{"compound": "α-quartz SiO2(0001) with 9.7 OH per nm², all in geminal Si(OH)2 pairs", "system": "etch step (*O)SiF3 + HF(g) + NH3(g) → *OH + NH3(g) + SiF4(g) (HF breaking the last Si-O back bond, with NH3 as the proton's relay; once the site has reacted with 1 HF), lateral cell area of 1.44 nm²", "method": "RPBE//r2SCAN+rVV10", "remark": "not checked against measurements", "reaction energy at infinite separation of both reactants and products [eV]": -1.08, "energy of reaction from the isolated reactants to the adsorbed products, without desorption [eV]": -0.98, "E_des of both gaseous products [eV]": -0.10}
{"compound": "alpha-aluminum oxide", "space_group": "#167", "system": "point defect Ru_i, charge +1, spin 1/2, about Ci symmetry, nucleus: Al with 6 O at 1.82 to 1.99 Å, 3.73 Å from the atom with the most spin, mean of 2 alike", "method": "HSE06 hybrid DFT", "remark": "the isotropic part lacks core polarization", "principal ²⁷Al hyperfine coupling of smallest magnitude [MHz]": 8.03, "intermediate-magnitude principal value of the ²⁷Al hyperfine tensor [MHz]": 8.40, "²⁷Al principal hyperfine constant A_ii (largest in magnitude) [MHz]": 11.4}
{"compound": "interstitial hydrogen in amorphous SnO2", "system": "N = 156 atoms, sample 1, E_F − E_CBM = 0, with respect to ½H2", "method": "HISS", "remark": "a learned potential made the glass; the activation energy is too high, to judge by measurements on In-Ga-Zn oxides", "sum of the lowest formation energy and the long-range migration barrier, charge +1 [eV]": -0.13}
{"compound": "elementary step O2* → 2O* on Ir(111) in the presence of 7.8 CO* per nm²", "system": "simulation cell of 1.03 nm² in the surface plane", "method": "RPBE//rev-vdW-DF2", "E_TS − E_IS, with the adsorbed reactant as initial state [eV]": 0.20, "E_TS − E(separately adsorbed products) [eV]": 2.16, "transition-state destabilization relative to the clean surface, both energies referenced to the gas (positive = less stable) [eV]": 0.67}
{"compound": "the reaction SiCl3I* → SiCl3* + I* on Si-terminated Mo5Si3(110)", "method": "harmonic transition-state theory on RPBE//rev-vdW-DF2", "remark": "the reactant is unbound in this method, so this means little", "log10 k_f(200 °C) in s⁻¹": 11.3, "log10 k_f(300 °C) in s⁻¹": 11.5, "log10 k_f(400 °C) in s⁻¹": 11.7}
{"compound": "zinc-blende boron nitride", "system": "point defect Ni_B, charge -1, spin 1, about Cs symmetry, nucleus: B with 4 N at 1.51 to 1.59 Å, 2.58 Å from the atom with the most spin, mean of 2 alike", "method": "PBEsol on HSE06 geometries", "¹¹B Fermi contact term A_iso [MHz]": -0.96, "axial part b of the boron-11 hyperfine tensor (where A∥ = a + 2b) [MHz]": 1.11, "e²qQ/h for ¹¹B [MHz]": -0.51, "∫(ρ↑ − ρ↓) dV over the atom's Voronoi cell [electrons]": 0.008}
{"compound": "clean (001) surface of Si0.75Ge0.25, 2×1-reconstructed", "system": "band of the Si-P stretch of PH2 bonded to Si (mixed with the motion of the slab's own bonds; one mode per cell) at the reacting site after the step PH3(g) → PH2* + H* (at the two atoms of one dimer (bare Si and bare Si)), lateral cell size 2.4 nm²", "method": "rev-vdW-DF2", "remark": "the product may have lower forms", "bond length averaged over the stretching bonds [Å]": 2.285}
{"compound": "Ru(0001)-(2×2) with 0.25 ML of O in hcp sites", "system": "surface Ru atom (bonded to O and 9 Ru, and to 2 C and Co of the adsorbate; 1.0 Å below the adsorbate-free surface's top heavy atom) beside reacted dicobalt hexacarbonyl tert-butylacetylene (split into C12H9Co2O6 (on O and Ru) and H (on Ru)), coverage 0.57 × 10¹⁴ cm⁻²", "method": "r2SCAN ΔSCF on r2SCAN+rVV10 geometries", "remark": "its lab check passed, but had no case like this; other products may be lower", "Ru 3d5/2 BE (vs. E_F, one-point calibration to experiment) [eV]": 280.13, "Ru 3d5/2 core-level shift with respect to the substrate line [eV]": 0.13, "initial-state contribution to the Ru 3d5/2 core-level shift relative to the substrate peak [eV]": 0.16, "Ru 3d5/2 final-state shift vs. the substrate line [eV]": -0.03}
{"compound": "regular Si-N bond near the nitrided SiO2/4H-SiC interface on the polar faces", "system": "0.3 Å into the amorphous SiO2 from interface 1, the Si face, (0001), of 4H-SiC against nitrided SiO2, total charge 0, reaction: among the atoms of Si-N + HCl, a step that breaks Si-C and Cl-H and forms Si-Cl, Si-C and N-H", "method": "r2SCAN meta-GGA", "remark": "one path at one site in one model; a more direct path may be much lower; more than one step, with one saddle converged; the reactants have a lower arrangement; only H's modes are counted; not checked against measurements", "zero-point energy contribution to the forward reaction barrier for hydrogen (¹H) [eV]": -0.060, "ΔE_ZPE‡ (forward, D) [eV]": -0.043, "ZPVE correction to the reverse reaction barrier with H [eV]": -0.149, "ΔZPE‡_rev (D) [eV]": -0.105, "reaction ZPE change, products minus reactants, with ¹H [eV]": 0.089, "ΔE_ZPE (reaction, D) [eV]": 0.063}
{"compound": "reaction Al(N(CH3)2)3* → Al(N(CH3)2)2* + N(CH3)2* on Al/Sc-terminated Al3Sc(111) precovered with 3.4 N(CH3)2 per nm²", "system": "simulation cell of 2.03 nm² in the surface plane", "method": "rev-vdW-DF2", "remark": "this method missed its lab check on clean surfaces' barriers; the layer rearranges into a higher form than its reference, and a lower one may exist; it binds differently on the clean surface", "transition-state destabilization relative to the clean surface, both energies referenced to the gas (positive = less stable) [eV]": 1.52}
{"compound": "V_Si near the interface of HfO2/SiO2 on Si(110)", "system": "2.7 Å into the Si from interface 4, the lower (110) face of Si against SiO2, at a site bonded to 4 Si", "method": "HSE06 hybrid DFT", "remark": "one site in one model", "net spin polarization N↑ − N↓ in charge state +1 [μ_B]": 1, "minimum Si–Si distance across the vacancy (q = +1) [Å]": 2.69, "maximum on-site spin moment from Hirshfeld partitioning, on Si, charge state +1 [μ_B]": 0.51}
{"compound": "gas-phase protolysis SiH(N(CH3)2)3 + CH3SH → Si(N(CH3)2)3(SCH3) + H2", "method": "r2SCAN-D4//ωB97X-D3(BJ)", "remark": "the same calculation in ωB97M-V missed its lab check on activation energies", "ΔH‡ (298 K, singlet path, vs. separated reactants) [kJ mol⁻¹]": 149.4}
{"compound": "C2H5 adsorbed on Rh(111) precovered with 1.9 (EtCp) per nm²", "system": "1.57 nm² cell", "method": "RPBE//rev-vdW-DF2", "remark": "the same calculation in rev-vdW-DF2 missed its lab check on clean surfaces; the clean surface's cell may differ in width", "ΔΔE_ads vs. clean surface (positive = weaker binding) [eV]": -0.11}
{"compound": "InP (indium phosphide)", "system": "N_P-Si_In complex, charge +1, C3v symmetry, local vibrational mode: the 3rd highest of 6", "method": "r2SCAN meta-GGA", "remark": "may lie within the host's longitudinal optical band", "isotopic shift Δν in the harmonic approximation (³⁰Si relative to ²⁸Si at the Si atom of the defect) [cm^-1]": -3.5, "harmonic ¹⁴N → ¹⁵N isotope shift for the defect N atom [cm^-1]": -1.6}
{"compound": "β-Ga2O3 film (C2/m phase, (100) orientation, free-standing, 6 cation layers)", "system": "indexed on a 12.2 × 3.0 × 5.8 Å cell, 2×1 cell, bare, doped with 2 N for O and 1 O vacancy per 35 Å² cell, dopants in the outermost cation layer", "method": "one-shot HSE06 on r2SCAN+rVV10 orbitals and geometries", "remark": "not checked against measurements", "reaction energy for N doping by NH3 with H2O given off [eV per N]": 2.075}
{"compound": "reduced-density amorphous InGaZnO4 (ρ = 5.53 g cm⁻³)", "system": "H atom (neighbours In at 1.82 Å (which has 3 O); nearest O at 2.70 and 2.77 Å) at an O vacancy with one H 2.5 Å away (charge -1; as H on metal; the missing O was bonded to 4 In; the metals nearest to the vacant site are In at 1.9 Å, In at 2.0 Å, In at 2.5 Å, In at 2.7 Å and Ga at 3.6 Å)", "method": "LAK on r2SCAN geometries", "remark": "such values missed their lab check, which had only other elements; a learned potential made the glass; metals trap two of the electrons, and in HSE06 such forms are almost never as stable as charge +1; includes a lasting rearrangement of the glass", "nuclear quadrupole coupling constant C_Q of ²H [MHz]": 0.047, "η (EFG)": 0.09}
{"compound": "an As dangling bond (backed by three Ga) near the interface of HfO2 on GaAs(110)", "system": "1.2 Å into the GaAs from interface 2, the lower (110) face of GaAs against HfO2, total charge 0, reaction: As• + H2O → As-OH + H", "method": "HISS", "remark": "one path at one site in one model; the released atom ends up bonded, not free; an end point may not be fully relaxed; more than one step, with one saddle converged; the path dips below its start; not checked against measurements", "forward activation energy [eV]": 2.25}
{"compound": "Cu at the coincidence boundary between Rh (111) and Ti (0001)", "system": "1.00 nm² of interface per solute atom, supercell with 16:13 surface cells, rotation angle 13.9°, in-plane strains in Ti of 1.6% and 1.6%", "method": "r2SCAN meta-GGA", "remark": "this method missed its lab check; an idealized interface, with no sites tried inside the Ti; a lower structure may exist; the conductor would break within itself first", "Δ(2γ_int) per solute atom in the Rice-Wang model, solute on the Ti fracture surface (negative = embrittling) [eV]": 0.33, "ΔW_sep per unit area, solute staying with the Ti slab on separation [J/m²]": 0.05}
{"compound": "bimolecular gas-phase addition step H2S + MoO2Br2 → MoO(OH)(SH)Br2", "method": "PBE0-D3(BJ)//ωB97X-D3(BJ)", "remark": "not checked against measurements", "298 K reaction enthalpy [kJ mol⁻¹]": 12.6}
{"compound": "amorphous Ga-Zn oxide (Ga:Zn = 2:1)", "system": "O atom (bonded to 2 Ga and 1 Zn; 3.92 Å from the defect) at an O vacancy (charge +2; the missing O was bonded to 2 Ga and 2 Zn; nearest metals Ga at 2.2 Å, Zn at 2.4 Å, Ga at 2.4 Å, Zn at 2.7 Å and Zn at 2.8 Å)", "method": "LAK on r2SCAN geometries", "remark": "such values missed their lab check; a learned potential made the glass", "¹⁷O NMR quadrupolar coupling parameter C_Q [MHz]": -2.29}
{"compound": "baddeleyite-type hafnia", "system": "Ba_Hf-F_O complex, charge 0, spin 1/2, on the O site with 3 Hf at a mean 2.08 Å, about C1 symmetry, nucleus: O with 3 Hf at 2.05 to 2.11 Å, 2.66 Å from the atom with the most spin", "method": "HSE06 hybrid DFT", "remark": "this charge is never the stable one", "smallest-magnitude principal value of the ¹⁷O hyperfine tensor [MHz]": -1.95, "oxygen-17 hyperfine interaction tensor eigenvalue with the middle absolute value [MHz]": -2.09, "principal component of A(¹⁷O) with the largest absolute value [MHz]": -14.2, "core-polarization contribution to the ¹⁷O isotropic hyperfine coupling constant [MHz]": 3.20}
{"compound": "amorphous Ga-Zn oxide (Ga:Zn = 1:1)", "system": "Ga atom (bonded to 5 O; 2.59 Å from the defect) at interstitial H (charge -1; as a hydroxyl; nearest metals Ga at 2.5 Å, Ga at 2.6 Å, Zn at 2.6 Å, Zn at 2.9 Å and Zn at 3.4 Å)", "method": "r2SCAN meta-GGA", "remark": "not checked against measurements; a learned potential made the glass; metals trap two of the electrons; includes a lasting rearrangement of the glass; without the cell's charged background, about 0.2 eV higher per unit of positive charge; with the core hole its sign may differ", "Ga 1s binding energy shift without final-state effects, relative to the Ga average in the defect-free film [eV]": -0.03, "initial-state chemical shift of the Ga 1s XPS binding energy from the same atom's defect-free value [eV]": 0.25}
{"compound": "a single Nb adatom at a close-packed step of Mo(110)", "method": "r2SCAN+rVV10", "remark": "the slab's magnetism may be an artefact", "nearest-neighbor Mo distance at the step foot [Å]": 2.48, "Bader atomic charge at the step foot [e]": 0.36, "magnitude of the Hirshfeld spin moment at the step's foot [μ_B]": 0.01}
{"compound": "bare W(110) surface", "system": "band of the C-H stretch of CH bonded to two C and three W (one mode per cell) at the reacting site after the step RuCp2 → Ru(C5H5)* + C5H5*, lateral cell size 1.1 nm²", "method": "r2SCAN+rVV10", "remark": "such values missed their lab check in r2SCAN+rVV10; the product may have lower forms", "harmonic vibrational wavenumber ν̃ [cm^-1]": 2893, "Morse-corrected vibrational frequency [cm^-1]": 2750, "harmonic frequency of the deuterated isotopologue (D replacing H) [cm^-1]": 2134}